Computed values

We ran PBEsol on TaRuIrCo in Pmmm, No. 47 and found that its bulk modulus B0 is 311 GPa. We ran SevenNet-l3i5 (machine-learned potential) on Pt3Ni5Ge3Si5 in Pm and found that its bulk modulus B0 is 159 GPa. When ScGaN2 in P4/mmm, No. 123 is calculated with PBEsol, the bulk modulus B0 is 208 GPa. When MnTi2HfO6 in R3, No. 146 is calculated with PET-OMat-S (machine-learned potential), the bulk modulus B0 is 172 GPa. We ran PBE on Ti3Mo in Fm-3m, No. 225 and found that its bulk modulus B0 is 135 GPa. When tungsten triselenide in Pm-3m, No. 221 is calculated with PBE, the bulk modulus B0 is 76 GPa. We ran SevenNet-l3i5 (machine-learned potential) on Co3PdSi8 in Cmmm, No. 65 and found that its bulk modulus B0 is 151 GPa. When TaIrO4 in Cmmm, No. 65 is calculated with revPBE, the bulk modulus B0 is 243 GPa.